DFT results

[LDA] rhombohedral MgBi2TiS6 [#146]: computed largest energy gap near the Fermi level = 0.747 eV, computed E_LUMO − E_HOMO = 0.747 eV
[PBEsol] MgSiO3 [Imm2], Al substituting for Si (site 1 of 2), 1 in 6: computed largest energy gap near the Fermi level = 4.327 eV, computed E_LUMO − E_HOMO = 0.000 eV [expt.: undoped MgSiO3 (enstatite, Pbca): band gap 8.8 eV (300 K, normal-incidence specular reflectance)]
[TPSS] spinel Sn3N4: computed largest energy gap near the Fermi level = 0.534 eV, computed E_LUMO − E_HOMO = 0.534 eV [expt.: band gap 1.55 eV (γ, spinel)]
[HSE06] WO3 [Pm-3m], neutral H interstitial, 32-atom cell: computed largest energy gap near the Fermi level = 1.117 eV, computed E_LUMO − E_HOMO = 1.117 eV, M_tot per cell = 1 μ_B, maximum site-projected spin moment = 0.389 μ_B [expt.: WO3 (P21/c): band gap 2.7 eV (n-type)]